When FrRbSe2S2 (space group C2/m) is calculated with SG4, the volume is 31 Å³ per atom.

When tetragonal Zr$_{2}$N$_{2}$O (space group No. 139) is calculated with M06-2X, the calculated smallest direct gap is 5.780 eV.

We ran DD-PBE0 on Fr2PdH6 (space group Fm-3m) (at 3 GPa) and found that its calculated smallest direct gap is 5.442 eV.

We ran PBEsol on orthorhombic Li$_{2}$PbS$_{3}$ (space group No. 44) and found that its bulk modulus is 32 GPa.

When rhombohedral In$_{2}$Ga$_{2}$TiN$_{5}$ (space group No. 160) is calculated with PET-OMat-S (machine-learned potential), the volume is 14 Å³ per atom.

When rhombohedral Sc$_{2}$In$_{2}$O (space group No. 166) is calculated with MACE-MPA-0 (machine-learned potential), the lowest optical phonon at the zone centre (negative if imaginary) is 40.82 cm⁻¹.

When monoclinic Na$_{3}$Mg$_{2}$BiO$_{6}$ (space group No. 12) is calculated with optB86b-vdW, the volume is 12 Å³ per atom.

We ran PBEsol on TiO2 (space group Pmmn) and found that its density is 3.800 g/cm³, its mean distance to the nearest neighbour is 1.860 Å, its lattice constant a is 2.999 Å and its lattice constant b is 3.714 Å. As measured, TiO2 (rutile, P42/mnm) has a density of 4.25 g/cm³ (from X-ray cell).